First-principles data

[r²SCAN+U] Ba1 Mn3 O4 [C2/m, #12]: ρ_calc = 4.84 g/cm3
[r²SCAN+U] Fe3 Mo1 O12 Sr4 [Cm, #8]: ρ_calc = 5.25 g/cm3, E_compound − E_competing phases = 59 meV atom⁻¹